DFT results

With DD-RSH-CAM, we obtain for Sn substituting for Bi (Sn_Bi) in Ba2 Bi2 O5 (P2₁/c, monoclinic) a (1+/1−) thermodynamic transition level above the valence band edge of 2.42 eV and a (1+/1−) thermodynamic transition level below the conduction band edge of 1.40 eV.